First-principles data

At the PET-MAD-S 1.6 (machine-learned potential) level, SiSn in Fm-3m, no. 225 shows a heat of formation of 0.5 eV/atom.

According to LAK, HfZrTiN3 in P3m1, no. 156 (remark: doubtful: it includes the strain energy of another functional's geometry) has a heat of formation of -1.8 eV/atom.

According to GGA-PBE, Hf3Mo2CrN6 in P3m1 (remark: not the ground state; doubtful: it includes the strain energy of another functional's geometry) has a heat of formation of -0.8 eV/atom.

At the PET-OMat-S (machine-learned potential) level, HCrSe2 in Cmcm shows a heat of formation of -0.3 eV/atom.

According to GGA-PBEsol, Th2BiN2 in I4/mmm, no. 139 has a heat of formation of -1.6 eV/atom.

According to PET-OMat-S+D3(BJ) (machine-learned potential), KCl has a heat of formation of -2.2 eV/atom. Measurements on it find a formation enthalpy of -436.5 kJ/mol (298 K).

At the AM05 level, Fe2AlB2 MAB phase (remark: doubtful: it includes the strain energy of another functional's geometry) shows a heat of formation of -0.5 eV/atom.

At the MACE-MPA-0 (machine-learned potential) level, Ag3Cu2CoSn2 in R3m, no. 160 shows a heat of formation of 0.2 eV/atom.

At the LDA level, In6P4SbAs in Pm (remark: doubtful: it includes the strain energy of another functional's geometry) shows a heat of formation of -0.2 eV/atom.

According to MS2, Rb4STe in R-3m (remark: doubtful: it includes the strain energy of another functional's geometry) has a heat of formation of -1.1 eV/atom.

According to SevenNet-0 (machine-learned potential), Ca3SbPO8 in R3m, no. 160 has a heat of formation of -2.5 eV/atom.

According to r2SCAN+D3(BJ), BiSbSe3 in R3m, no. 160 has a heat of formation of -0.4 eV/atom.